Calculated properties

GeCu2O4 (#70), Ta_Ge center, 1 in 4 by r²SCAN (remark: not the ground state) -> energy of substitution -3.8 eV
C40 CrSi2 (P6222), W substituting for Cr, 1 in 9 by HSE -> calculated largest spacing between adjacent energy levels near the Fermi level 1.265 eV, calculated energy gap between occupied and unoccupied states 1.265 eV [experiment: undoped CrSi2 (C40, P6222): band gap = 0.35 eV (single crystal)]